Calculated properties

| Crystal | Symmetry | Functional | Result |
|---|---|---|---|
| Sr3Mg7Zn4 | C2/m | r²SCAN | average Bader charge of Sr 1.27 e; average Bader charge of Mg 0.91 e; average Bader charge of Zn -2.55 e |
| HfK2Br4Cl2 | No. 12 | r2SCAN+rVV10 | average Bader charge of K 0.88 e; average Bader charge of Hf 2.38 e; average Bader charge of Br -0.68 e; average Bader charge of Cl -0.71 e |
| Ni3MgCaB | No. 191 | r²SCAN | average Bader charge of Ca 1.32 e; average Bader charge of Mg 1.44 e; average Bader charge of Ni -0.81 e; average Bader charge of B -0.33 e |
| MnSrO3 | No. 186 | r2SCAN+U | average Bader charge of Sr 1.67 e; average Bader charge of Mn 1.91 e; average Bader charge of O -1.19 e |
| Na2Mg2Fe2(SO4)3(SeO4)3 | R3 | r2SCAN+U | average Bader charge of Na 0.92 e; average Bader charge of Mg 1.80 e; average Bader charge of Fe 2.08 e; average Bader charge of Se 3.06 e; average Bader charge of S 4.14 e; average Bader charge of O -1.30 e |
| Al2Y3Ge4 | No. 2 | r²SCAN | average Bader charge of Y 1.56 e; average Bader charge of Al 1.32 e; average Bader charge of Ge -1.83 e |
| Cd5MnBr12 | C2/m | r2SCAN+U+rVV10 | average Bader charge of Cd 1.08 e; average Bader charge of Mn 1.36 e; average Bader charge of Br -0.56 e |
| SnInAg2S4 | No. 31 | r2SCAN+rVV10 | average Bader charge of Ag 0.42 e; average Bader charge of In 1.29 e; average Bader charge of Sn 1.32 e; average Bader charge of S -0.86 e |
| SnCs2P2 | No. 72 | r2SCAN+rVV10 | average Bader charge of Cs 0.75 e; average Bader charge of Sn 0.91 e; average Bader charge of P -1.21 e |
| InPdHo | No. 189 | r²SCAN | average Bader charge of Ho 1.58 e; average Bader charge of Pd -1.37 e; average Bader charge of In -0.21 e |
| AgSrSi | No. 187 | r²SCAN | average Bader charge of Sr 1.42 e; average Bader charge of Ag -0.73 e; average Bader charge of Si -0.69 e |
| RuCoScSi | No. 216 | r²SCAN | average Bader charge of Sc 1.46 e; average Bader charge of Co -0.43 e; average Bader charge of Ru -1.04 e; average Bader charge of Si 0.01 e |
| MnAgSeF2 | No. 123 | r²SCAN | average Bader charge of Ag 0.48 e; average Bader charge of Mn 1.71 e; average Bader charge of Se -0.66 e; average Bader charge of F -0.77 e |
| Ag12Al3Sn | P4/mmm | r²SCAN | average Bader charge of Ag -0.27 e; average Bader charge of Al 1.00 e; average Bader charge of Sn 0.26 e |
| AlZn2Pd4Sr | No. 166 | r²SCAN | average Bader charge of Sr 1.38 e; average Bader charge of Pd -0.96 e; average Bader charge of Zn 0.29 e; average Bader charge of Al 1.90 e |
| PtMg6 | No. 63 | r²SCAN | average Bader charge of Pt -5.49 e |
| TiVMo14 | Cmmm | r²SCAN | average Bader charge of Ti 1.20 e; average Bader charge of V 0.71 e; average Bader charge of Mo -0.14 e |
| Al2IrRh | No. 123 | r²SCAN | average Bader charge of Rh -1.84 e; average Bader charge of Ir -2.59 e; average Bader charge of Al 2.21 e |
| U2SrS5 | No. 14 | r²SCAN | average Bader charge of Sr 1.55 e; average Bader charge of U 2.13 e; average Bader charge of S -1.16 e |
| CuIrRhNb | No. 216 | r²SCAN | average Bader charge of Nb 1.55 e; average Bader charge of Rh -0.59 e; average Bader charge of Ir -1.08 e; average Bader charge of Cu 0.11 e |
| Ga8In3Ag3 | No. 71 | r²SCAN | average Bader charge of Ag -0.26 e; average Bader charge of In 0.37 e; average Bader charge of Ga -0.04 e |
| Cu2Al3 | P-3m1 | r²SCAN | average Bader charge of Cu -2.23 e; average Bader charge of Al 1.49 e |
| Hf6RhAs2 | P-62m | r²SCAN | average Bader charge of Hf 1.02 e; average Bader charge of Rh -2.38 e; average Bader charge of As -1.87 e |
| La3Rh7Ge2 | R-3m | r²SCAN | average Bader charge of La 1.45 e; average Bader charge of Rh -0.69 e; average Bader charge of Ge 0.23 e |
| Sr2BiFeO5 | Cmc21 | r2SCAN+U | average Bader charge of Sr 1.60 e; average Bader charge of Bi 1.79 e; average Bader charge of Fe 1.73 e; average Bader charge of O -1.34 e |
| AuPt2Y5 | No. 140 | r²SCAN | average Bader charge of Y 1.50 e; average Bader charge of Pt -2.42 e; average Bader charge of Au -2.55 e |
| CdHfP2O8 | No. 12 | r²SCAN | average Bader charge of Cd 1.45 e; average Bader charge of Hf 2.83 e; average Bader charge of P 3.89 e; average Bader charge of O -1.51 e |
| C12H12Cl4N2Pt | No. 2 | r2SCAN+rVV10 | average Bader charge of N -1.36 e; average Bader charge of H 0.19 e; average Bader charge of Pt 0.59 e; average Bader charge of C 0.17 e; average Bader charge of Cl -0.55 e |
| Sn2RhLa | No. 63 | r²SCAN | average Bader charge of La 1.50 e; average Bader charge of Rh -1.13 e; average Bader charge of Sn -0.19 e |
| Hf2ZrTi3N6 | C2/m | r²SCAN | average Bader charge of Hf 2.11 e; average Bader charge of Zr 1.97 e; average Bader charge of Ti 1.79 e; average Bader charge of N -1.92 e |
| NbTa4Ge3 | No. 140 | r²SCAN | average Bader charge of Ta 0.72 e; average Bader charge of Nb 0.68 e; average Bader charge of Ge -1.19 e |
| Zr4PtGa | P4/mcc | r²SCAN | average Bader charge of Zr 0.87 e; average Bader charge of Pt -1.91 e; average Bader charge of Ga -1.57 e |